Computed values

Within r²SCAN+rVV10, YVS₄ (P1̄) is found to have an average net Bader charge per Y atom of 2.02 e, an average net Bader charge per V atom of 1.60 e and an average net Bader charge per S atom of -0.91 e.

Within r²SCAN+rVV10 shifted to the HSE06 gap, Ba₂CeZrS₆ (P2₁/c) is found to have a calculated energy difference ΔE (absorption onset minus band gap) of 0.32 eV, a direct optical absorption onset E_onset at 10 μm⁻¹ of 2.49 eV, an α at 589 nm (direct transitions only) of 0.00 per μm and a photovoltaic efficiency limit of a 0.5 μm film from direct optical transitions of 12.5 %.

Within r²SCAN+rVV10, Hg3Tl4S2 (C2/m) is found to have a formation energy per atom of -0.20 eV/atom.

Within r²SCAN+U, Li2Mn(AsO4)(CO3) (P21/m) is found to have a magnetization M of 0.00 μB/atom.